Computed values

1. trigonal AgCuIn2 intermetallic in P3m1, trigonal: DFT-PBEsol Drude plasma energy (mean over directions) 8.107 eV, Drude plasma energy (in the basal plane) 8.260 eV, Drude plasma energy (along c) 7.791 eV, resistivity times mean free path, ρλ (mean over directions) 9.021 10⁻¹⁶ Ω m², resistivity times mean free path, ρλ (in the basal plane) 8.635 10⁻¹⁶ Ω m², resistivity times mean free path, ρλ (along c) 9.906 10⁻¹⁶ Ω m²